First-principles data

| Crystal | Symmetry | System | Theory | Remark | Result | measured |
|---|---|---|---|---|---|---|
| kesterite Cu2BeSnSe4 | - | at 300 kelvin | r2SCAN | - | κL along a 6.2 W m⁻¹ K⁻¹; κL along b 6.2 W m⁻¹ K⁻¹; lattice part of the thermal conductivity along c 6.4 W m⁻¹ K⁻¹ | - |
| B-niobium pentoxide | - | at 300 kelvin | r2SCAN | - | lattice component of thermal conductivity (κl) 7.0 W m⁻¹ K⁻¹; κL (isotopically pure) 7.0 W m⁻¹ K⁻¹; lattice contribution to the thermal conductivity with 100 nm grains 5.0 W m⁻¹ K⁻¹; thermal diffusivity α (lattice only) 2.7 mm²/s; isochoric heat capacity Cv 2.56 MJ/(m³ K); heat-capacity-weighted anharmonic phonon linewidth as a percentage of frequency 2.1 | Nb2O5 (amorphous): thermal conductivity 1 W/(m K) (film, 298 K, before heating, picosecond thermoreflectance) |
| Ir2S3 (iridium(III) sulfide) | Pbcn, orthorhombic | at 300 kelvin | r2SCAN | - | lattice component of thermal conductivity (κl) 28 W m⁻¹ K⁻¹; κL (isotopically pure) 28 W m⁻¹ K⁻¹; lattice contribution to the thermal conductivity with 100 nm grains 12 W m⁻¹ K⁻¹; thermal diffusivity α (lattice only) 12 mm²/s; isochoric heat capacity Cv 2.23 MJ/(m³ K); heat-capacity-weighted anharmonic phonon linewidth as a percentage of frequency 0.30 | - |
| FeB2 (iron diboride) | Pnma, orthorhombic | at 300 kelvin | r2SCAN | - | lattice component of thermal conductivity (κl) 53 W m⁻¹ K⁻¹; κL (isotopically pure) 56 W m⁻¹ K⁻¹; lattice contribution to the thermal conductivity with 100 nm grains 27 W m⁻¹ K⁻¹; thermal diffusivity α (lattice only) 14 mm²/s; isochoric heat capacity Cv 3.72 MJ/(m³ K); heat-capacity-weighted anharmonic phonon linewidth as a percentage of frequency 0.41 | - |
| BiAs2S4 | P1, triclinic | at 300 kelvin | r2SCAN+rVV10 | - | lattice component of thermal conductivity (κl) 0.60 W m⁻¹ K⁻¹; κL (isotopically pure) 0.60 W m⁻¹ K⁻¹; lattice contribution to the thermal conductivity with 100 nm grains 0.50 W m⁻¹ K⁻¹; thermal diffusivity α (lattice only) 0.39 mm²/s; isochoric heat capacity Cv 1.55 MJ/(m³ K); heat-capacity-weighted anharmonic phonon linewidth as a percentage of frequency 4.4 | - |
| warwickite-type MgScO(BO3) | - | at 600 kelvin | r2SCAN | - | κL along a 3.3 W m⁻¹ K⁻¹; κL along b 4.2 W m⁻¹ K⁻¹; lattice part of the thermal conductivity along c 3.2 W m⁻¹ K⁻¹ | - |
| ordered Sn0.5Ge0.5O2 | Cmmm, orthorhombic | at 300 kelvin | r2SCAN | - | κL along a 35 W m⁻¹ K⁻¹; κL along b 27 W m⁻¹ K⁻¹; lattice part of the thermal conductivity along c 39 W m⁻¹ K⁻¹ | - |
| α-lead dioxide | - | at 600 kelvin | r2SCAN | - | lattice component of thermal conductivity (κl) 4.2 W m⁻¹ K⁻¹; κL (isotopically pure) 4.2 W m⁻¹ K⁻¹; lattice contribution to the thermal conductivity with 100 nm grains 3.2 W m⁻¹ K⁻¹; thermal diffusivity α (lattice only) 1.5 mm²/s; isochoric heat capacity Cv 2.86 MJ/(m³ K); heat-capacity-weighted anharmonic phonon linewidth as a percentage of frequency 4.2 | - |
| CuSeO4 (copper selenate) | C2/c, monoclinic | at 600 kelvin | r2SCAN | - | lattice component of thermal conductivity (κl) 2.7 W m⁻¹ K⁻¹; κL (isotopically pure) 2.7 W m⁻¹ K⁻¹; lattice contribution to the thermal conductivity with 100 nm grains 2.2 W m⁻¹ K⁻¹; thermal diffusivity α (lattice only) 1.0 mm²/s; isochoric heat capacity Cv 2.62 MJ/(m³ K); heat-capacity-weighted anharmonic phonon linewidth as a percentage of frequency 5.9 | - |
| Sc2Te3 (scandium(III) telluride) | P2_1/m, monoclinic | at 300 kelvin | r2SCAN+rVV10 | - | κL along a 2.6 W m⁻¹ K⁻¹; κL along b 4.8 W m⁻¹ K⁻¹; lattice part of the thermal conductivity along c 2.5 W m⁻¹ K⁻¹ | - |
| Ni2MnGeO6 | R3, rhombohedral | at 600 kelvin | r2SCAN+U | - | κL along a 7.5 W m⁻¹ K⁻¹; κL along b 7.5 W m⁻¹ K⁻¹; lattice part of the thermal conductivity along c 7.5 W m⁻¹ K⁻¹ | - |
| Sr2Sn | Pnma, orthorhombic | at 300 kelvin | r2SCAN | - | lattice component of thermal conductivity (κl) 1.1 W m⁻¹ K⁻¹; κL (isotopically pure) 1.1 W m⁻¹ K⁻¹; lattice contribution to the thermal conductivity with 100 nm grains 0.86 W m⁻¹ K⁻¹; thermal diffusivity α (lattice only) 1.0 mm²/s; isochoric heat capacity Cv 1.06 MJ/(m³ K); heat-capacity-weighted anharmonic phonon linewidth as a percentage of frequency 2.0 | - |
| Ca5As4P4 | C2/m | at 300 K | r2SCAN | - | κL along a 3.3 W m⁻¹ K⁻¹; κL along b 3.1 W m⁻¹ K⁻¹; lattice part of the thermal conductivity along c 3.9 W m⁻¹ K⁻¹ | - |
| TlBS3 | P2_1/c, monoclinic | at 300 kelvin | r2SCAN | - | lattice component of thermal conductivity (κl) 0.53 W m⁻¹ K⁻¹; κL (isotopically pure) 0.54 W m⁻¹ K⁻¹; lattice contribution to the thermal conductivity with 100 nm grains 0.51 W m⁻¹ K⁻¹; thermal diffusivity α (lattice only) 0.34 mm²/s; isochoric heat capacity Cv 1.53 MJ/(m³ K); heat-capacity-weighted anharmonic phonon linewidth as a percentage of frequency 7.7 | - |
| CaCN2 (calcium cyanamide) | R-3m, rhombohedral | at 600 kelvin | r2SCAN | - | κL along a 5.3 W m⁻¹ K⁻¹; κL along b 5.3 W m⁻¹ K⁻¹; lattice part of the thermal conductivity along c 6.0 W m⁻¹ K⁻¹ | - |
| D019 Mg3Sn | - | at 300 kelvin | r2SCAN | metallic, and in good metals electrons carry most of the heat; the lattice part leaves out scattering by electrons, so may be too high | κL along a 1.7 W m⁻¹ K⁻¹; κL along b 1.7 W m⁻¹ K⁻¹; lattice part of the thermal conductivity along c 1.9 W m⁻¹ K⁻¹ | - |
| ordered Ge0.5Si0.5S2 | I-4, tetragonal | at 300 kelvin | r2SCAN | - | κL along a 8.4 W m⁻¹ K⁻¹; κL along b 8.4 W m⁻¹ K⁻¹; lattice part of the thermal conductivity along c 11 W m⁻¹ K⁻¹ | - |
| CuHg2GaTe4 | I-42m | at 300 K | r2SCAN+rVV10 | - | lattice component of thermal conductivity (κl) 1.4 W m⁻¹ K⁻¹; κL (isotopically pure) 1.4 W m⁻¹ K⁻¹; lattice contribution to the thermal conductivity with 100 nm grains 0.98 W m⁻¹ K⁻¹; thermal diffusivity α (lattice only) 1.0 mm²/s; isochoric heat capacity Cv 1.32 MJ/(m³ K); heat-capacity-weighted anharmonic phonon linewidth as a percentage of frequency 4.0 | - |
| Sr3ZnCoO6 | C2/c, monoclinic | at 300 kelvin | r2SCAN+U | - | lattice component of thermal conductivity (κl) 3.8 W m⁻¹ K⁻¹; κL (isotopically pure) 3.8 W m⁻¹ K⁻¹; lattice contribution to the thermal conductivity with 100 nm grains 3.0 W m⁻¹ K⁻¹; thermal diffusivity α (lattice only) 1.4 mm²/s; isochoric heat capacity Cv 2.65 MJ/(m³ K); heat-capacity-weighted anharmonic phonon linewidth as a percentage of frequency 3.1 | - |
| Rb6O2Se | P31m | at 300 K | r2SCAN+rVV10 | - | lattice component of thermal conductivity (κl) 0.73 W m⁻¹ K⁻¹; κL (isotopically pure) 0.73 W m⁻¹ K⁻¹; lattice contribution to the thermal conductivity with 100 nm grains 0.62 W m⁻¹ K⁻¹; thermal diffusivity α (lattice only) 0.55 mm²/s; isochoric heat capacity Cv 1.33 MJ/(m³ K); heat-capacity-weighted anharmonic phonon linewidth as a percentage of frequency 7.3 | - |
| MgNiPdO4 | Imma, orthorhombic | at 300 kelvin | r2SCAN+U | - | lattice component of thermal conductivity (κl) 35 W m⁻¹ K⁻¹; κL (isotopically pure) 36 W m⁻¹ K⁻¹; lattice contribution to the thermal conductivity with 100 nm grains 13 W m⁻¹ K⁻¹; thermal diffusivity α (lattice only) 12 mm²/s; isochoric heat capacity Cv 2.83 MJ/(m³ K); heat-capacity-weighted anharmonic phonon linewidth as a percentage of frequency 0.73 | - |
| double perovskite barium indium tantalate | - | at 300 kelvin | r2SCAN | - | lattice component of thermal conductivity (κl) 6.7 W m⁻¹ K⁻¹; κL (isotopically pure) 6.7 W m⁻¹ K⁻¹; lattice contribution to the thermal conductivity with 100 nm grains 5.0 W m⁻¹ K⁻¹; thermal diffusivity α (lattice only) 2.8 mm²/s; isochoric heat capacity Cv 2.39 MJ/(m³ K); heat-capacity-weighted anharmonic phonon linewidth as a percentage of frequency 2.1 | - |
| Zr2Ni2GaBi | I-42d, tetragonal | at 300 kelvin | r2SCAN | - | κL along a 8.7 W m⁻¹ K⁻¹; κL along b 8.7 W m⁻¹ K⁻¹; lattice part of the thermal conductivity along c 7.3 W m⁻¹ K⁻¹ | - |
| SrAl2P2 | P6_3/mmc, hexagonal | at 600 kelvin | r2SCAN | - | lattice component of thermal conductivity (κl) 5.4 W m⁻¹ K⁻¹; κL (isotopically pure) 5.4 W m⁻¹ K⁻¹; lattice contribution to the thermal conductivity with 100 nm grains 3.7 W m⁻¹ K⁻¹; thermal diffusivity α (lattice only) 3.1 mm²/s; isochoric heat capacity Cv 1.76 MJ/(m³ K); heat-capacity-weighted anharmonic phonon linewidth as a percentage of frequency 1.9 | - |